Calculated properties

Within HSE06 hybrid DFT, BaZn2P2 (P63/mmc, No. 194) is found to have a calculated band gap of 0.77 eV. NiRuSbO6 (P42nm) was studied in r²SCAN+U, where its calculated band gap equals 0.00 eV. Within r2SCAN meta-GGA, CaHg2Zn2 (I4/mmm) is found to have a calculated band gap of 0.00 eV. Within HSE06 hybrid DFT, Cs3SrTlSn3 (Cc, No. 9) is found to have a calculated band gap of 0.85 eV. HgPdCl4 (P-421m, No. 113) was studied in r²SCAN+rVV10, where its calculated band gap equals 1.10 eV. Within r2SCAN meta-GGA, CuNiPd2Te2 (P-4m2, No. 115) is found to have a calculated band gap of 0.00 eV. Within DD-r²SCANH with spin-orbit coupling, LiCuF4 (P21/c, No. 14) is found to have a calculated band gap of 4.19 eV. InOBr (Pmmn) was studied in vdW-DF3-opt2, where its calculated band gap equals 1.92 eV. CsK2Cu3Sb2 (R-3m, No. 166) was studied in r2SCAN meta-GGA, where its calculated band gap equals 1.31 eV. Rb2NaScSb2 (P-4m2, No. 115) was studied in HSE06 hybrid DFT, where its calculated band gap equals 1.73 eV. Ag2CO3 (P21/m) was studied in an optimally tuned hybrid with spin-orbit coupling, where its calculated band gap equals 3.12 eV. When Ag2CO3 (P21/m) is measured, the band gap is 2.5 eV (monoclinic). Within HSE06 hybrid DFT, orthorhombic AgInSe2 is found to have a calculated band gap of 1.05 eV. When AgInSe2 (chalcopyrite, I-42d) is measured, the band gap is 1.24 eV. Within HSE06 hybrid DFT, LiIrF4 (P21/c, No. 14) is found to have a calculated band gap of 3.32 eV. RbBiF4 (P4/mmm, No. 123) was studied in DFT (PBE), where its calculated band gap equals 3.58 eV. Cs2NaLuF6 (Fm-3m) was studied in DD-r²SCANH with spin-orbit coupling, where its calculated band gap equals 12.28 eV. Ti7F27 (R-3, No. 148) was studied in r²SCAN+U, where its calculated band gap equals 1.59 eV.